Simulation summary

Within RPBE, grain-boundary N in bcc Ta, S3 (111)[1-10] symmetric tilt boundary (one solute atom per 0.76 nm²) (remark: the same calculation in r2SCAN missed its lab check) is found to have a solute trapping energy at the most stable trap site relative to an interstitial site in bulk Ta, negative if trapped of -0.62 eV.